Calculated properties

compound & symmetry & system & theory & static dielectric constant \\
\hline
K$_2$Li$_2$SeTe & P4mm, #99 & +2.4% axial strain in the [110] direction & PBEsol & 9.0 \\